First-principles data

At the r²SCAN+rVV10 level, the reaction O-SiH2(OH)* + H2O → O-SiH(OH)2* + H2 (co-reactant's ligand exchange; following O-H* + SiH2(NEt2)2 → O-SiH2(NEt2)* + HNEt2 and then O-SiH2(NEt2)* + H2O → O-SiH2(OH)* + HNEt2; the grafted Si is bonded to one O of the surface) on α-cristobalite SiO2(101) with 4.9 single silanols per nm² (1.63 nm² cell) shows a slab HOMO energy vs. vacuum before reaction of -8.07 eV, a vacuum-referenced LUMO level of the slab prior to the reaction of -1.51 eV and a change in outward dipole moment per cell from the initial surface to the transition state of 0.00 e Å. According to r²SCAN+rVV10, the etch step (*N)2(*NH)SiF + HF(g) + HF(g) → (*N)(*NH)SiF2 + *NH + HF(g) (HF breaking the Si-N back bond (to *N), with a second HF as the proton's relay) on NH2/NH-terminated a-Si3N4 (4.3 NH2 nm⁻², 4.3 NH nm⁻²) (1.16 nm² slab cell, reaction at the Si with starting bonds of 1.61 Å to F and 1.70, 1.78 and 1.82 Å to N, of which the 1.78 Å one is cleaved) (remark: its edge-sharing tetrahedra may be unusually reactive; one patch of a glass that a learned potential made; one site of one small amorphous model; the surface is metastable, as it has a lower form) has a highest occupied energy level of the slab relative to vacuum after the reaction step and removal of any gaseous product of -4.82 eV, an E_LUMO of the reacted slab (E_vac = 0, any gas product removed) of -0.87 eV and a dipole moment change Δμz per cell (z pointing out of the surface, after minus before the step, any volatile product removed) of -0.01 e Å. According to r²SCAN+rVV10, the reaction O-H* + Sn(OMe)4 → O-Sn(OMe)3* + MeOH (first ligand exchange) on hydroxylated α-Al2O3(0001) slab carrying 15.3 bridging OH groups per square nanometre (in-plane supercell area of 1.37 nm²) has a slab HOMO energy vs. vacuum before reaction of -5.57 eV, a vacuum-referenced LUMO level of the slab prior to the reaction of -0.60 eV and a change in outward dipole moment per cell from the initial surface to the transition state of -0.20 e Å. At the r²SCAN+rVV10 level, the etch step (*Ge)GeF3 → *GeF + GeF2(g) (GeF2 leaving; once the site has reacted with 2 HF) on H-terminated Ge(110) (one H per surface Ge atom) (simulation cell of 1.36 nm²) (remark: its k-points omit Γ, so the gap may be too wide) shows a slab HOMO energy vs. vacuum before the reaction step of -5.46 eV and an E_LUMO − E_vac of the slab before reaction of -3.72 eV. At the r²SCAN+rVV10 level, the reaction GeH3SiH3(g) + H* → GeH3* + SiH4(g) (exchange with a surface group; the molecule's Ge atom gives one of its own H atoms to the leaving group, and takes the surface's) at a surface Si atom on H-covered Si(111) (1.15 nm² cell) (remark: its k-points omit Γ, so the gap may be too wide) shows a slab HOMO energy vs. vacuum before reaction of -5.00 eV, a vacuum-referenced LUMO level of the slab prior to the reaction of -3.74 eV, a highest occupied level of the slab relative to the vacuum level after the reaction and removal of any gaseous product of -5.01 eV and a post-reaction slab LUMO (vs. vacuum, any volatile product removed) of -3.75 eV.